compound & symmetry & system & method & remark & result \\
\hline
F_O defect in a-In-Zn-O (In/Zn = 1/3) & - & O site originally coordinated by three Zn at 1.95, 2.00 and 2.03 Å and one In at 2.05 Å & r²SCAN & a learned potential made the glass; not checked against measurements; one site in one model; includes a lasting rearrangement of the glass & Fermi level, counted upwards from the conduction band minimum, at which the ion takes two electrons and parts into a neutral O vacancy and a distant ion (charge +1) 0.78 eV \\
N2H4(ad) → 2 NH2(ad) on Mo(110) (CO precoverage: 7.1 nm⁻²) & - & lateral cell area: 1.12 nm² & harmonic transition-state theory on optB88-vdW//rev-vdW-DF2 & the same calculation in rev-vdW-DF2 missed its lab check on clean surfaces' barriers & log₁₀ of the forward rate constant kf (s⁻¹) at 200 °C 8.6; log₁₀ of the forward rate constant kf (s⁻¹) at 300 °C 9.4; log₁₀ of the forward rate constant kf (s⁻¹) at 400 °C 10.1; log10 of the reverse reaction rate per site in s⁻¹ at unit coverages and 300 °C -11.7 \\
cubic ruthenium monosilicide & Pm-3m & Ti_Si defect, Δμi ≤ 0 and vacancy E_f ≥ 0 as the only bounds on the rich limits, no limits from other compounds & RPBE on r2SCAN geometries & not checked against measurements & dissolution energy of Ti from bulk Ti (Ru-rich) -1.22 eV; dissolution energy of Ti from bulk Ti (Si-rich) -0.74 eV \\
reactant complex of the gas-phase abstraction by CH3 from Sc(N(CH3)2)3, giving Sc(CH3NCH2)(N(CH3)2)2 and CH4 & - & doublet spin state & PBE0-D3(BJ)//ωB97X-D3(BJ) & not checked against measurements & H − H(separated reactants) at 298 K -77.6 kJ/mol \\
single gas-phase pair of neutral Ta and Hg atoms & - & state: lowest found, energy reference: free atoms & scalar-relativistic CCSD(T) & not checked against measurements; lacks spin-orbit coupling, which matters here & energy relative to the separated atoms at R = 2.2 Å 2.080 eV; energy relative to the separated atoms at R = 2.4 Å 0.672 eV; energy relative to the separated atoms at R = 2.6 Å 0.075 eV; energy relative to the separated atoms at R = 2.8 Å -0.139 eV \\
amorphous Ga-Zn oxide (Ga:Zn = 1:5) & - & O atom (bonded to 4 Zn at 1.88 to 2.08 Å) (the lower in coupling of 2 such), defect-free, quenched sample 4 & LAK on r2SCAN geometries & such values missed their lab check; a learned potential made the glass & ¹⁷O NMR quadrupolar coupling parameter C_Q 2.46 MHz \\
CH3CH2CHC* → CH3CHCHC* + H* on the Mo/Si-terminated (110) surface of tetragonal MoSi2 & - & - & RPBE//rev-vdW-DF2 & - & barrier height from the adsorbed reactant to the transition state 0.90 eV \\
thermal ALD of tungsten films on W(110) from WCl6, with H2O as the second reactant & - & doses: 10 Pa for 2 s then 100 Pa for 10 s, with 5 s purges & a mean-field microkinetic model on optB88-vdW//rev-vdW-DF2 (worse than guessing on published processes) & this model missed its lab check; saturation is unsure, as dense layers rebuild the surface; no growth of W, with solid WCl4 favoured; that may be false, as this functional puts deposition too far uphill & net number of W atoms deposited per unit area per cycle at 100 °C 0.00 atoms/nm² \\
initially clean NiSi(010) (Pnma setting, b the shortest axis) after adsorption of 28.3 O/nm² & - & A = 1.13 nm² per surface cell & r2SCAN+rVV10 & a rebuilt layer, which a real surface needn't reach; r2SCAN+rVV10's magnetism here may be an artefact; the starting surface has a lower form & mean Bader charge before the modification, lifted surface Si bonded to 4 O of the added atoms 0.48 e; ⟨q_Bader⟩ after modification, lifted surface Si bonded to 4 added O 3.35 e \\
amorphous In-Ga oxide (In:Ga = 1:1) & - & O atom (neighbours Ga at 1.89 Å (which has 4 O), In at 2.09 Å (5 O), In at 2.22 Å (5 O), In at 2.30 Å (5 O); 2.52 Å from the defect) at an O vacancy holding one H (charge -1; as H on metal; the missing O was bonded to 1 In and 2 Ga; nearest metals Ga at 1.6 Å, Ga at 1.6 Å, In at 2.3 Å, In at 3.4 Å and Ga at 3.6 Å) & r2SCAN ΔSCF & not checked against measurements; a learned potential made the glass; metals trap two of the electrons, and in HSE06 such forms are almost never as stable as charge +1; without the cell's charged background, about 0.2 eV higher per unit of positive charge & oxygen 1s core-level binding energy minus its mean value in the film without defects 0.20 eV \\
adsorbed (CH3)2NNH2 on Ru(0001) (cyclopentadienyl precoverage 1.9 nm⁻²) & - & lateral cell area: 1.59 nm² & rev-vdW-DF2 & - & d_min(N–Ru), adsorbate N to surface Ru 2.22 Å; longest C–N bond in the adsorbed species 1.48 Å; internal N-N bond length of the adsorbate 1.48 Å \\
pristine (110) facet of Nb & - & ordered monolayer of the phosphonic acid C18H39O3P (R-PO(OH)2 → RPO3H* + ½ H2, R = octadecyl) & optB88-vdW on rev-vdW-DF2 geometries & this kind of calculation missed its lab check & grafting density σ with minimum energy per molecule (σ = 3.72, 4.34 or 5.21) 3.72 molecules/nm² \\
V_O–N pair near the amorphous SiO2/β-Ga2O3(-201) heterointerface & - & β-Ga2O3, d = 1.0 Å from interface 1 & r²SCAN & one site in one model; not checked against measurements & dissociation energy for release of a free N atom, defect charge q = 0 in both initial and final states 6.06 eV; binding energy (positive if bound) relative to a free N atom (Fermi level at mid-gap of β-Ga2O3) 4.14 eV; binding energy (positive if bound) relative to a free N atom (Fermi level at the CBM of β-Ga2O3) 8.20 eV \\
zinc-blende GaAs & F-43m & Pd on Ga's site, net spin 2 μB at charge -1 and 1 μB at charge -2 & HISS & the spin is unsure; such barriers missed their lab check, and real ones can be far lower & Marcus barrier for electron capture in charge state -1 0.17 eV; Marcus activation energy for hole capture by the defect in charge state -2 1.84 eV \\
solid TiZr(C5H11NO2)3(C3H7O)2 (C5H11NO2 has SMILES CN(CC[O-])CC[O-], C3H7O has SMILES CCC[O-]) & - & molecular solid, space group C2/c, 4 f.u. per primitive cell, ordered approximation to the disordered crystal & rev-vdW-DF2 & this method missed its lab check on differences between like compounds; this functional's sublimation energies depend on the pseudopotentials & energy of sublimation in the static-lattice approximation 175.7 kJ/mol; subl. enthalpy (298 K, ΔE_static − 2RT approximation) 170.7 kJ/mol; cohesive energy of the crystal relative to unrelaxed molecules 194.9 kJ/mol; ΔE_intra (crystal conformation → relaxed gas-phase conformation) -19.2 kJ/mol \\
COOH/Ir(111) with 1.2 EtCp nm⁻² preadsorbed & - & lateral cell area: 1.61 nm² & rev-vdW-DF2 & - & d_min(O–Ir), adsorbate O to surface Ir 2.21 Å; d_min(C–Ir), adsorbate C to surface Ir 1.98 Å; longest O–C bond in the adsorbed species 1.34 Å; intra-adsorbate O–H bond length 0.98 Å \\
the aqueous cleavage of the Si-Si bond of Si(OH)3-SiF3 (a cluster model of silicon) by OH⁻ & - & 3 further explicit waters, etchant at 1 mol/L, associative path & PBE0-D3(BJ)/SMD//B3LYP-D4 & this method missed its lab check; in ωB97M-V/SMD it lies below a neighboring minimum, so is no barrier from that side & ΔG‡ of TS3 (step with 2 H transfers) with respect to the separated reactants at 25 °C -9.9 kJ/mol \\
Q³ α-cristobalite SiO2(101) surface (4.9 SiOH nm⁻²) & - & band of the O-H stretch of hydrogen-bonded OH bonded to Si (one mode per cell) at the reacting site before the step Hf-O-H* + Hf(NMe2)4 → Hf-O-Hf(NMe2)3* + HNMe2 (earlier: HfCl4 binds at O-H and loses Cl as HCl, then H2O replaces the grafted group's Cl with OH, releasing HCl (three times)), A_cell = 1.6 nm² & r2SCAN+rVV10 & not checked against measurements & IR band intensity per simulation cell (electric field along the surface normal) 250 km/mol \\
amorphous In-Ga-O with In:Ga = 2:1 & - & O atom (bonded to 4 In; 3.86 Å from the defect) at interstitial H (charge -1; as a hydroxyl; nearest metals Ga at 2.3 Å, In at 2.4 Å, In at 2.5 Å, In at 2.7 Å and In at 2.8 Å) & r²SCAN & not checked against measurements; a learned potential made the glass; it may ionize in a larger cell; metals trap two of the electrons, and in HSE06 such forms are almost never as stable as charge +1; without the cell's charged background, about 0.2 eV higher per unit of positive charge; with the core hole its sign may differ & O 1s XPS binding energy shift (initial-state approximation) referenced to the mean of all O sites in the defect-free film 0.10 eV; O 1s binding energy shift in the initial-state approximation, relative to the same atom without the defect -0.03 eV \\
β-phase Si3N4(0001) with 6.0 Si-H and 6.0 NH per square nanometre & - & etch step (*N)2(*NH)SiH + HF(g) + H2O(g) → (*N)2SiHF···*NH2 + H2O(g) (HF adding across the Si-N back bond (to *NH), with H2O as the proton's relay), 1.50 nm² slab model & transition-state theory on RPBE//r2SCAN+rVV10 & r2SCAN+rVV10 missed its lab check on barriers; a lower path may exist & common logarithm of the rate coefficient in s⁻¹ for crossing the barrier from the adsorbed state at 25 °C -11.1 \\
near-interface Si dangling bond backed by three O, SiO2 on Si(110) & - & 4.3 Å into the amorphous SiO2 from interface 2, total charge 0, reaction: Si• + H2O → Si-OH + H & RPBE & one path at one site in one model; an end point may not be fully relaxed; the climb out of an intermediate well exceeds this barrier; more than one step, with one saddle converged; not checked against measurements & ΔE‡ (forward) 0.04 eV \\
Mo in place of one Ti atom 5.1 Å below the Si/Ti-terminated Ti5Si3(0001) surface & - & - & RPBE on rescaled rev-vdW-DF2 geometries & the same calculation in rev-vdW-DF2 missed its lab check on pure metals & reaction energy ΔE for host + Mo(s) → Mo-substituted host + Ti(s) 0.73 eV \\
a-InGaZnO (In:Ga:Zn = 2:3:1) & - & H atom (of a hydroxyl; nearest O at 1.004 and 1.68 Å; its O has Zn at 1.94 Å (which has 5 O), In at 2.05 Å (6 O), In at 2.52 Å (6 O)) at interstitial H (charge -1; as a hydroxyl; nearest metals Ga at 2.3 Å, Zn at 2.5 Å, In at 2.6 Å, Ga at 3.1 Å and In at 3.1 Å) & HSE06 on r2SCAN geometries & such values missed their lab check, which had only other elements; a learned potential made the glass; metals trap two of the electrons, and in HSE06 such forms are almost never as stable as charge +1; includes a lasting rearrangement of the glass & ²H C_Q 0.180 MHz; electric field gradient asymmetry parameter 0.05 \\
TiC & Fm-3m & Fe migration by the interstitial mechanism & PBEsol on r2SCAN geometries & not checked against measurements & activation energy for migration in three dimensions 0.60 eV; solution energy at the highest saddle point, relative to bulk Fe 6.47 eV \\